DFT results

crystal & space group & case & method & result & experiment \\
\hline
zircon-type bismuth orthovanadate & - & - & r2SCANh, Reuss's bound, as under hydrostatic pressure & incompressibility 124 GPa & BiVO4 (C2/c): bulk modulus = 150 GPa \\
CsLu$_7$Se$_{11}$ (cesium lutetium selenide) & Cmce, orthorhombic & on the r2SCAN+rVV10 structure & LC-ωPBE & computed energy gap 6.8 eV & - \\